First-principles data

| Compound | Symmetry | Case | Functional | Defect formation enthalpy with the Fermi energy at midgap [eV] |
|---|---|---|---|---|
| CdCuAgSiSe4 | I-4, #82 | P on the Si site (P_Si), at the chemical potential limit most favorable to the defect | r2SCAN with HSE06 band edges | 1.45 |